First-principles data

- gallium mononitride (P6_3mc), scandium on the gallium sublattice at a threading mixed dislocation with b = 1/3⟨11-23⟩, slip vector 1/3⟨11-23⟩, slip plane (1-100), line sense [0001], minimum-energy core found, single defect in a cell 10.4 Å long along the line: HSE06 on r2SCAN geometries (remark: not checked against measurements) lowest-formation-energy charge state in the dislocation core, E_F at midgap 0.00 e, equilibrium charge state q in the bulk for E_F = E_VBM + E_g/2 0.00 e
- HfO2(-111) (monoclinic, fluorinated, F coverage 18.3 nm⁻²), surface F atom (bonded to 2 Hf; 0.3 Å below the adsorbate-free surface's top heavy atom; one of 2 alike) beside intact adsorbed AlCl3, at a coverage of 0.76/nm²: PBEsol ΔSCF on r2SCAN+rVV10 geometries (remark: its lab check passed, but had no case like this; the surface is metastable, as it has a lower form; a bond of the surface opens) F 1s core ionization energy (relative to the vacuum level of the surface with no adsorbate, calibrated using one experimental peak) 692.17 eV
- Zr adatom on free-standing monolayer h-BN: r2SCAN+rVV10 + SOC (remark: the electrons may not be bound; its spin or shape changed in this method; such values missed their lab check) acceptor ionization energy (0/−1) 4.91 eV, ε(0/-1) − E_vac -1.13 eV
- crystalline BAs (F-43m) containing 6.25 Te_As impurities per hundred As sites (2.3×10²¹ cm⁻³), non-SOC calculation, ordered array of neutral impurities, host at its undoped r2SCAN lattice constants: r2SCAN (remark: not checked against measurements) change in VBM energy due to doping, with the host atom cores as reference -0.102 eV, valence-band-edge spectral weight after doping 99 %, Te contribution to the valence band maximum 4.3 %, doping-induced conduction band edge shift (aligned at the host cores) -0.168 eV, unfolded weight at the conduction band edge E_c 99 %, percentage contribution of tellurium to the conduction band minimum (CBM) 9.5 %
- alpha-cristobalite SiO2 (101) surface carrying 4.9 × 10¹⁴ single silanols/cm², band of the O-H stretch of hydrogen-bonded OH bonded to Hf and Si (one mode per cell) at the reacting site before the step O-HfBr3* + H → O-HfBr2* + HBr (earlier: HfBr4 binds at O-H and loses Br as HBr), supercell cross-section 1.6 nm²: r2SCAN+rVV10 (remark: such values missed their lab check in r2SCAN+rVV10) wave number (harmonic) 3511 1/cm, harmonic vibrational frequency upon H-to-D isotopic substitution 2557 1/cm
- SiH4 adsorbed on Si-terminated NbSi2(10-12) precovered with 13.7 Si per nm², 1.53 nm² cell: RPBE//rev-vdW-DF2 (remark: the same calculation in rev-vdW-DF2 missed its lab check on clean surfaces; the layer has a lower arrangement that the search missed) energy of adsorption (negative = exothermic) 0.14 eV
- α-germanium, complex of O in an interstitial position and a N substitutional, at the measured lattice, charge -1, C1 symmetry, local vibrational mode: the highest of 4, an asymmetric Ge-O-Ge stretch: r2SCAN wave number within the harmonic approximation 832 1/cm, harmonic wavenumber for a supercell of 64 lattice sites with single-k-point sampling 843 1/cm, ω_harm (¹⁶O→¹⁸O at defect O) 790 1/cm, harmonic vibrational frequency with the defect's ¹⁴N replaced by ¹⁵N 832 1/cm
- amorphous AlOF, ligand transfer F* + HBr → Br* + HF, which hands Br to a top Al atom (originally bonded to 4 F and 2 O), 1.39 nm² cell: r2SCAN+rVV10 (remark: one site of one small amorphous model; the starting site has a lower form) q_TS(Al) of the reacting atom (Bader) 2.61 e, q_TS(F) of the reacting atom (Bader) -0.81 e, q_TS(H) of the reacting atom (Bader) 0.65 e, q_TS(Br) of the reacting atom (Bader) -0.67 e
- clean α-Al2O3(0001) surface, surface Al atom (bonded to 3 O, and to C of the adsorbate; 0.4 Å above the adsorbate-free surface's top heavy atom) beside intact adsorbed AlMeCl2, at a coverage of 0.73/nm²: PBEsol ΔSCF on r2SCAN+rVV10 geometries (remark: its lab check passed, but had no case like this) Al 2p3/2 chemical shift referenced to the substrate's own Al 2p3/2 line 0.44 eV
- hydroxylated (-111) surface of monoclinic ZrO2 with 4.5 bridging OH groups per nm², C atom (bonded to 2 H and 2 C) of intact adsorbed Si(nPr)Cl3, at a coverage of 0.75/nm²: PBEsol ΔSCF on r2SCAN+rVV10 geometries (remark: its lab check passed, but had no case like this; partly dissociated, with a bond stretched by over 18%; at best metastable, as a reacted form is lower; a bond of the surface opens) C 1s core ionization energy (relative to the vacuum level of the surface with no adsorbate, calibrated using one experimental peak) 289.27 eV
- Sn-doped AlAs (F-43m, 6.8×10²⁰ cm⁻³, 3.12% of Al sites substituted), non-SOC calculation, ordered array of neutral impurities, host at its undoped r2SCAN lattice constants: r2SCAN (remark: not checked against measurements; its carriers are neither clearly free nor bound) folding-corrected conduction band slope dE/dk relative to the undoped band's, at the energy one electron per dopant would fill up to 0.81, unfolded CB spectral weight at E_F assuming 1 e⁻ per dopant 67 %, tin admixture in the conduction band at the level reached if each dopant gave one electron 18 %, contribution of the replaced host atom to the conduction band before doping, at the Fermi level for one electron per dopant 1.8 %
- amorphous-phase Ga2O3, H atom (neighbours Ga at 1.59 Å (which has 4 O), Ga at 2.01 Å (4 O); nearest O at 2.35 and 2.37 Å) at an O vacancy holding one H (charge -1; as H on metal; the missing O was bonded to 3 Ga; nearest metals Ga at 1.5 Å, Ga at 1.7 Å, Ga at 2.0 Å, Ga at 3.1 Å and Ga at 3.3 Å): LAK on r2SCAN geometries (remark: such values missed their lab check, which had only other elements; a learned potential made the glass; metals trap two of the electrons) C_Q(²H) 0.060 MHz, asymmetry parameter η of the electric field gradient tensor 0.48